Simulation summary

- Sn3TiS3Se5 (P3m1), +0.5% biaxial strain in the (0001) plane: vdW-DF-cx (remark: doubtful: the gap is so narrow that the bands may be inverted) hole mass (harmonic mean over directions) 0.727 m_e
- NaAgCuF4 (Pc), +6.75% shear strain between [010] and [001]: DFT (LDA) (remark: doubtful) mean electron mass 2.69 m_e
- ordered AlSe0.625S0.375 (Pm): PBE+D3(BJ) volume 23.5 Å³/atom
- NbSiC2 (P3m1): DFT (PBEsol) lattice constant a 3.207 Å, lattice constant c 16.36 Å, density 4.958 g/cm³, mean distance to the nearest neighbour 1.956 Å